With r2SCAN+rVV10, we obtain for a wurtzite AlN(0001) film sandwiched between two W(111) electrodes under short-circuit boundary conditions (8 cation layers thick, bcc W strained to match the film, abrupt interfaces, single domain) (remark: not checked against measurements) a lower principal misfit strain in the electrode fitted to the film (+ tensile, − compressive) of 4.3 % and a max. principal electrode strain for lattice matching to the film (tensile > 0) of 4.3 %.
With r2SCAN+rVV10, we obtain for a P4mm PbTiO3(001) ferroelectric capacitor with SrO-terminated SrRuO3(001) top and bottom electrodes in short circuit (film: 17 cation layers, termination: TiO2, biaxial strain: -3%, electrodes: SrRuO3 (cubic perovskite) strained to the film, model: abrupt single-domain) (remark: not checked against measurements) a lower principal misfit strain in the electrode fitted to the film (+ tensile, − compressive) of -4.0 % and a max. principal electrode strain for lattice matching to the film (tensile > 0) of -4.0 %.
With r2SCAN+rVV10, we obtain for a shorted MIM structure with rhodium-terminated RhAl(001) plates and a (001)-oriented P4mm PbTiO3 insulator (16 cation planes thick, ending in TiO2 below and PbO above, CsCl-type RhAl strained to fit the film, abrupt single-domain model) (remark: not checked against measurements) a lower principal misfit strain in the electrode fitted to the film (+ tensile, − compressive) of -7.8 % and a max. principal electrode strain for lattice matching to the film (tensile > 0) of -7.8 %.
Calculations on a capacitor at V = 0 (film: wurtzite Al0.67Sc0.33N (0001), both electrodes: TiN (111) with Ti termination) (10 cation planes in the film, cation-ordered with zigzag chains of the minority species, lattice mismatch taken up by straining the rock-salt TiN, sharp-interface monodomain model) with r2SCAN+rVV10 (remark: not checked against measurements) yield a lower principal misfit strain in the electrode fitted to the film (+ tensile, − compressive) of -5.6 % and a max. principal electrode strain for lattice matching to the film (tensile > 0) of -5.1 %.
With r2SCAN+rVV10, we obtain for a short-circuited Pt(001)/PbTiO3(001)/Pt(001) capacitor with a tetragonal P4mm film (17 cation planes thick, ending in TiO2, fcc Pt strained to fit the film, abrupt single-domain model) (remark: not checked against measurements) a lower principal misfit strain in the electrode fitted to the film (+ tensile, − compressive) of -1.4 % and a max. principal electrode strain for lattice matching to the film (tensile > 0) of -1.4 %.
Calculations on a shorted capacitor of monoclinic (P21/c) Hf0.5Zr0.5O2 (001) between Ti-ended TiN(111) electrodes (8 cation planes thick, ordered alloy, clamped to the polar phase's lattice, twofold axis a along the polar phase's long axis, rock-salt TiN strained to fit the film, abrupt single-domain model) with r2SCAN+rVV10 (remark: not checked against measurements) yield a lower principal misfit strain in the electrode fitted to the film (+ tensile, − compressive) of 1.2 % and a max. principal electrode strain for lattice matching to the film (tensile > 0) of 1.4 %.
Calculations on a KNbO3(001) thin-film capacitor (polar tetragonal P4mm phase) with TiC(001) electrodes at zero bias (short circuit) (17 cation planes thick, ending in KO, rock-salt TiC strained to fit the film, abrupt single-domain model) with r2SCAN+rVV10 (remark: not checked against measurements) yield a lower principal misfit strain in the electrode fitted to the film (+ tensile, − compressive) of -8.1 % and a max. principal electrode strain for lattice matching to the film (tensile > 0) of -8.1 %.
With r2SCAN+rVV10, we obtain for wurtzite AlN(0001) sandwiched between short-circuited Zr-terminated ZrB2(0001) electrodes (8 cation layers thick, AlB2-type ZrB2 strained to match the film, abrupt interfaces, single domain) (remark: not checked against measurements) a lower principal misfit strain in the electrode fitted to the film (+ tensile, − compressive) of -2.0 % and a max. principal electrode strain for lattice matching to the film (tensile > 0) of -2.0 %.